Simulation summary

* CdAs<sub>2</sub> (P4<sub>3</sub>2<sub>1</sub>2, no. 96): HSE06 calculated least direct gap 1.49 eV, calculated band gap with spin-orbit coupling 1.44 eV, density 5.26 g/cm³, energy above competing phases -42 meV/atom [lab value: CdAs2 (I4122): density = 5.8 g/cm³ (directly measured); CdAs2 (tetragonal, I4122): band gap = 1.0 eV]
* Ta<sub>5</sub>Ga<sub>2</sub>Si (I4/mcm, no. 140): revTPSS net moment 0.00 μB per atom